Simulation summary

With r2SCAN meta-GGA, we obtain for LiPd<sub>2</sub>Sn (Fm-3m, #225) a density of states within about 0.2 eV of the Fermi energy of 0.375 states/eV per atom and an average band velocity magnitude at E<sub>F</sub> of 9.267 10⁵ m/s.

Calculations on LaScCu2O2Te2 (P4mm) with r2SCAN meta-GGA yield a lowest zone-centre optic mode frequency (negative when imaginary) of 33.10 cm⁻¹.

Calculations on Mg<sub>2</sub>Zn<sub>4</sub>S<sub>2</sub>Te<sub>3</sub>Se (C2, #5) with r2SCAN meta-GGA yield a directionally averaged hole effective mass (harmonic mean) of 0.362 mₑ, a highest phonon frequency at q = 0 for the cell used in the calculation of 330.3 cm⁻¹ and a formation energy referenced to the Imm2 phases of MgZn<sub>2</sub>SSe<sub>2</sub> and MgZn<sub>2</sub>STe<sub>2</sub> of -0.447 meV/atom.

With SG4, we obtain for TaTiC<sub>2</sub> (Pmmn, #59) a density of states within about 0.2 eV of the Fermi energy of 0.279 states/eV per atom.

Calculations on Sn<sub>2</sub>Si<sub>4</sub>GeC (Cmm2, #35) with DFT (PBEsol) yield an empirically predicted hardness H<sub>V</sub> of 6.611 GPa, an aggregate compressional wave velocity V<sub>P</sub> of 5.688 km s⁻¹, a polycrystalline shear wave velocity of 3.153 km s⁻¹ and a Debye temperature Θ<sub>D</sub> from the average sound velocity of 382.2 K.

Calculations on Fe<sub>3</sub>Sn<sub>2</sub>Pb (P-6m2, #187) with HSE06 hybrid DFT yield a density of states within about 0.2 eV of the Fermi energy of 0.306 states/eV per atom, a spin polarization near E<sub>F</sub> of 6.43 % and a highest spin moment of any atom of 3.056 Bohr magnetons.

With DFT (PBEsol), we obtain for Zr<sub>4</sub>Si<sub>2</sub>CN (P-3m1, #164) a compression modulus of 170 GPa.

Calculations on AcInSe<sub>2</sub> (R-3m, #166) with DFT (PBEsol) yield a heat of formation of -1.28 eV per atom.

With SevenNet-0 (machine-learned potential), we obtain for Tl2HgSiSe4 (I-42m) (+1.2% shear strain between [110] and [001]) (remark: without LO-TO splitting) a top zone-centre optical mode of 350 cm⁻¹.

Calculations on NiSn (P6<sub>3</sub>/mmc, #194) (+1.5% uniaxial strain along [0001], other dimensions held) with WC yield a lowest zone-centre optic mode frequency (negative when imaginary) of 139.2 cm⁻¹.

Calculations on CdNbPt2 (P4/mmm) with vdW-DF-C09 yield a heat of formation of -0.56 eV per atom.

With r2SCAN meta-GGA, we obtain for KGeBi (R3m) (on the lattice of KGeSb) a mean nearest-neighbour (NN) spacing of 2.972 Å and an average Bi-site bond length (3 nearest neighbors) of 2.772 Å.

Calculations on CaCuTeF (P4/nmm, #129) (+0.75% biaxial strain in the (001) plane) with r2SCANh yield an average volume per atom of 19.0 Å3/atom.

With HSE06+D3(BJ), we obtain for LuHBr<sub>2</sub> (P6<sub>3</sub>/mmc, #194) an average volume per atom of 20.2 Å3/atom.

Calculations on Cd<sub>3</sub>Pt<sub>4</sub>Zn (I4/mmm, #139) with SCAN+rVV10 yield a density of states within about 0.2 eV of the Fermi energy of 0.247 states/eV per atom.

Calculations on MgCdZnO3 (P21/m) with DFT (PBEsol) (remark: doubtful) yield a static dielectric constant of 23.1.